{"formula": "Σ7 (321)[-111] symmetric tilt grain boundary in rock-salt ZrN", "xc": "r2SCAN", "remark": "not checked against measurements", "work of separation relative to the crystal's relaxed free surfaces [J/m2]": 2.86, "work of cohesion of the perfect crystal across the grain-boundary planes [J/m2]": 5.16}
{"formula": "Σ21 (111) twist grain boundary in fluorite CoSi2", "xc": "r2SCAN", "remark": "not checked against measurements; may include another fault beside the boundary; a lower structure may exist", "work of separation relative to the crystal's relaxed free surfaces [J/m2]": 2.26}